Within PET-OMat-S (machine-learned potential), LaPd$_{4}$Ge$_{2}$ (space group P4$_{2}$/mnm, tetragonal) is found to have a minimum optical phonon frequency ω$_{min}$ at the Γ point (imaginary modes negative) of 66.18 cm^-1.
Ca$_{3}$YZr$_{2}$N$_{6}$(010) (space group C2/m, monoclinic) (film thickness 10.0 Å) was studied in HSE06, where its DOS within ~0.2 eV of E$_{F}$ equals 0.367 states/eV per atom.
V$_{\mathrm{C}}^{0}$ (next to 3 Hf and 3 Ti) in Hf$_{2}$WTiC$_{4}$ (space group R3m, rhombohedral) (simulation box of 32 atoms) was studied in r2SCAN, where its DOS within ~0.4 eV of E$_{F}$ equals 0.254 states/eV per atom.
AgAl (space group Fmm2) was studied in r2SCAN+SOC, where its DOS within ~0.4 eV of E$_{F}$ equals 0.338 states/eV per atom.
Within PBEsol, Si$_{4}$C(110) (space group I4$_{1}$/amd, tetragonal) (film thickness 9.9 Å) is found to have a DOS within ~0.2 eV of E$_{F}$ of 0.226 states/eV per atom.
trigonal BaSi$_{2}$ was studied in HSE06, where its DOS within ~0.4 eV of E$_{F}$ equals 0.225 states/eV per atom.
Sr$_{2}$Pt$_{8}$SbP$_{11}$ (space group P1, triclinic) was studied in r2SCAN, where its ΔE$_{mix}$ vs. C2/c SrPt$_{4}$Sb$_{6}$ and C2/c SrPt$_{4}$P$_{6}$ equals 41.35 meV/atom.
CaAg$_{2}$GaS$_{4}$(100) (space group I$\bar{4}$2m, tetragonal) (film thickness 10.2 Å) was studied in LDA, where its work function φ equals 6.28 eV.
Mg$_{\mathrm{Zr}}^{0}$ in MgZrCu$_{4}$ (space group F$\bar{4}$3m, cubic) (pure-element reservoirs, 24-atom supercell) was studied in HSE06 (remark: doubtful: it includes the strain energy of another functional's geometry), where its ΔE$_{f}$ equals -0.15 eV.
K substituting for Nb (8-fold site) in Nb5Si3 (space group P63/mcm) (1 in 20) was studied in PBEsol+DMFT, where its largest screened d-shell local moment in the paramagnetic phase equals 0.161 μ_B and its maximum instantaneous local moment of a d shell equals 1.756 μ_B.
Pt3In (space group P63/mmc) was studied in HSE06 (remark: doubtful: it includes the strain energy of another functional's geometry), where its ΔE$_{f}$ equals -0.47 eV atom⁻¹.
Within MN15, In5AlP4Sb2 (space group Pm) is found to have a calculated bandgap energy of 1.52 eV.
Within r2SCAN, Si$_{\mathrm{C}}$ (next to 3 Mo and 3 Ti) in TiMo$_{3}$C$_{2}$N$_{2}$ (space group P3m1, trigonal) (1 in every 8 substituted) is found to have a DOS within ~0.4 eV of E$_{F}$ of 0.347 states/eV per atom, a spin polarisation near the Fermi level of -12.14 %, a M$_{tot}$ per cell of 3.305 μ_B and a largest local spin magnetic moment μ$_{spin}$ of 0.498 μ_B.
GaBNP(11$\bar{2}$0) (space group P3m1, trigonal) (film thickness 7.9 Å) was studied in r2SCAN, where its surface energy σ equals 1.10 J m-2.
Cd substituting for Ga in Sr3Ga2As4 (space group C2/m) (1 in 6) was studied in SG4, where its ΔE$_{sub}$ equals 0.27 eV.
Within PBEsol, As$_{\mathrm{Au}}$ in delta-AuSn (space group P6$_{3}$/mmc, hexagonal) (1 in every 16 substituted) is found to have a DOS within ~0.4 eV of E$_{F}$ of 0.377 states/eV per atom.
The (001) surface of SrIrO4 (space group C2/c) (10.2 Å film) was studied in PBEsol, where its surface energy σ equals 0.51 J m-2.
Within PBEsol, Au$_{6}$CuAgSn$_{6}$ (space group R3, rhombohedral) is found to have a bulk elastic modulus of 56 GPa.
HfSe2 (space group R-3m) was studied in SCAN+rVV10, where its mean atomic volume equals 25.7 Å³/atom.
Within N12, ScInTe$_{2}$ (space group R$\bar{3}$m, rhombohedral) is found to have a DOS within ~0.2 eV of E$_{F}$ of 0.238 states/eV per atom and a mean Fermi velocity ⟨v$_{F}$⟩ of 3.035 10⁵ m/s.
Within PBEsol, W substituting for Al in A15 Mo3Al (space group Pm-3n) (1 in 8) is found to have a ΔE$_{sub}$ of 1.70 eV.
CaZn$_{2}$AlSi(100) (space group I$\bar{4}$m2, tetragonal) (film thickness 8.0 Å) was studied in rev-vdW-DF2, where its work function φ equals 4.23 eV.
Al$_{\mathrm{Zn}}$ (6-fold site) in Ta$_{6}$Zn$_{7}$ (space group R$\bar{3}$m, rhombohedral) (3.57% Al doping) was studied in r2SCAN, where its lattice constant a equals 5.016 angstrom, its unit-cell edge length c equals 27.34 angstrom, its mean dopant-site bond length (CN = 6) equals 2.551 angstrom and its change in average atomic volume equals 0.116 %.
N$_{\mathrm{O}}$ (site 1 of 4) in YIrO$_{4}$ (space group P2$_{1}$/c, monoclinic) (1 in every 32 substituted) was studied in MACE-MPA-0 (machine-learned potential), where its ΔE$_{sub}$ equals 4.22 eV.
Pt2ZnGa2 (space group P4/mbm) was studied in r2SCAN+SOC, where its DOS within ~0.2 eV of E$_{F}$ equals 0.186 states/eV per atom.
V$_{\mathrm{Pt}}^{0}$ (site 1 of 5) in VPt$_{12}$Au$_{3}$ (space group P4/mmm, tetragonal) (simulation box of 32 atoms) was studied in PBEsol, where its DOS within ~0.4 eV of E$_{F}$ equals 1.060 states/eV per atom.
V$_{\mathrm{Ru}}^{0}$ (8-fold site) in WRu$_{5}$Si$_{4}$ (space group P4/mmm, tetragonal) (pure-element reservoirs, 40-atom supercell) was studied in PET-OMAD-S (machine-learned potential), where its ΔE$_{f}$ equals 2.28 eV.
Within HSE06+D3(BJ), Bi$_{\mathrm{Se}}$ (site 3 of 6) in In$_{5}$Ga$_{3}$Te$_{2}$Se$_{6}$ (space group P1, triclinic) (1 in every 12 substituted) is found to have a calculated widest DOS gap near the Fermi level E$_{F}$ of 0.830 eV and a calculated gap between the highest occupied and lowest unoccupied levels of 0.000 eV.
V$_{\mathrm{N}}^{0}$ (site 6 of 8) in In$_{4}$GaAl$_{3}$N$_{8}$ (space group Cm, monoclinic) (pure-element reservoirs, 32-atom supercell) was studied in HSE06 (remark: doubtful: it includes the strain energy of another functional's geometry), where its ΔE$_{f}$ equals 1.88 eV.
W$_{\mathrm{Co}}$ in Co$_{3}$Si (space group P6$_{3}$/mmc, hexagonal) (1 in every 18 substituted) was studied in r2SCAN, where its DOS within ~0.4 eV of E$_{F}$ equals 0.998 states/eV per atom.
SrCa2Ir (space group Cmcm) was studied in SOGGA11, where its DOS within ~0.4 eV of E$_{F}$ equals 0.536 states/eV per atom.
Te$_{\mathrm{S}}$ in Mg$_{3}$CdS$_{4}$ (space group P$\bar{4}$3m, cubic) (1 in every 16 substituted) was studied in r2SCAN, where its ΔE$_{sub}$ equals 1.35 eV.